Q: What does r2SCAN+DMFT at 600 K with no U on the anions and a fixed double counting give for Mn7GeN2 (P4/mmm)?
A: The DMFT luminous transmittance of a 10 nm thick metallic film is 24 %, the calculated paramagnetic-state gap in the dynamical mean-field theory calculation of optical properties is 0.0 eV, the ratio of DMFT to DFT optical spectral weight up to 0.5 eV is 57 %, the DMFT absorption coefficient at 5000 nm is 22.0 per μm, the reflectance at a wavelength of 5000 nm from dynamical mean-field theory is 80 % and the flat-surface solar absorptivity calculated by DMFT is 41.9 %.

Task: estimate the r2SCAN+rVV10 result for Mg2HgCdS4 (I-42m).
Answer: mean linear thermal expansion coefficient at 300 K within the full quasi-harmonic approximation (r2SCAN) 4.0 ppm/K, r²SCAN fraction of the positive part of CTE(300 K) compensated by modes with γi < 0 47 % and absolute difference between the r2SCAN+vdW mean linear thermal expansion coefficient at 300 K and 17 × 10⁻⁶/K 13.08 ppm/K

Task: estimate the HSE06+D3 result for tetragonal CuCdAuSiTe4 (#82).
Answer: calculated minimum direct band gap 1.08 eV, ρ 6.76 g cm⁻³ and energy relative to competing phases 29 meV atom⁻¹

Task: estimate the r2SCAN result for monoclinic CsRuSe2 (#15) (NM calculation).
Answer: ρ 5.10 g cm⁻³, cohesive energy 3.72 eV/atom and total DOS at the Fermi energy 0.743 per eV per atom

Task: estimate the anisotropic Eliashberg theory in r2SCAN result for HfWSi (Pnma).
Answer: Tc (anisotropic Eliashberg, r2SCAN) 0.0 K

Task: estimate the HSE06 result for rhombohedral ZrSnO3 (#148).
Answer: calculated minimum direct band gap 4.05 eV

Q: What does r2SCAN give for the (11-21) surface of hexagonal Ta2Co3Si (#194)?
A: The surface energy σ is 2.9 J/m².

When CuGa5S8 (amorphous) is measured, the band gap is 2.0 eV (film, spray-pyrolysed).
Q: What does HSE06 give for CuGa5S8 (P-42m)?
A: The calculated energy band gap is 2.2 eV.

Q: What does r2SCAN+rVV10 give for tetragonal Ta8Os (#139)?
A: The ΔEf is -0.2 eV/atom.

Task: estimate the r2SCAN result for the (111) surface of cubic PrYCo4 (#216).
Answer: surface energy σ 1.1 J/m²

Task: estimate the r2SCAN+D4 result for the (010) surface of SiSe (Cmcm).
Answer: surface energy σ 0.1 J/m²

Q: What does r2SCAN give for the (101) surface of orthorhombic SrMg4Ni (#51) (NM calculation)?
A: The work function is 3.0 eV.

Task: estimate the r2SCAN+U, with PBEsol+U's ε∞ result for monoclinic Mn2InW3Se8 (#8) (remark: relaxed again into space group C2/m, with a volume 10% larger than its try's).
Answer: static dielectric constant 11

Task: estimate the r2SCAN+U result for monoclinic Fe3Si2O8 (#14).
Answer: volume per atom 11 Å^3/atom

Task: estimate the HSE06 result for orthorhombic Bi2TiO5 (#36).
Answer: volume per atom 16 Å^3/atom

Q: What does HSE06 give for chalcopyrite zinc silicon diarsenide?
A: The BTE-calculated κ_latt in the direction of easiest heat flow at 300 K (DFT-HSE06) is 21.26 W/m-K.

Task: estimate the r2SCAN result for tetragonal Nb8Os (#139).
Answer: ΔEf -0.1 eV/atom

Task: estimate the HSE06 result for monoclinic CaSc2Te4 (#12).
Answer: calculated minimum direct band gap 1.54 eV and calculated band-gap energy (incl. SOC) 0.91 eV

Task: estimate the r2SCAN+rVV10 result for monoclinic Ca2BiScO6 (#14).
Answer: bulk modulus B0 149 GPa

Q: What does HSE06 give for CaMo5O8 (P21/c)?
A: The volume per atom is 11 Å^3/atom.

Task: estimate the r2SCAN+rVV10 result for orthorhombic Hf2Sn (#62).
Answer: net magnetization 0.0 μB per atom

Task: estimate the Boltzmann equation in the hybrid HSE06 result for tetragonal ordered Mg0.5Hg0.5S (#115) (temperature: 300).
Answer: HSE06-BTE ⟨κl⟩ at 300 K 3.49 W/m-K, lowest directional lattice thermal conductivity at 300 K from the Boltzmann transport equation with HSE06 2.25 W/m-K, lattice thermal conductivity anisotropy ratio κ_max/κ_min at 300 K (BTE, HSE06) 1.83, avg. phonon linewidth/frequency (300 K, BTE, HSE06) 3.20 % and κC/(κP + κC) at 300 K (phonon BTE, HSE06) 3.00 %

Task: estimate the r2SCAN result for tetragonal LaRuSi (#129).
Answer: ρ 6.86 g cm⁻³, energy relative to competing phases -31 meV atom⁻¹ and total DOS at the Fermi energy 0.73 per eV per atom

Task: estimate the r2SCAN+rVV10 result for tetragonal Ba4SnSb (#141).
Answer: bulk modulus B0 24 GPa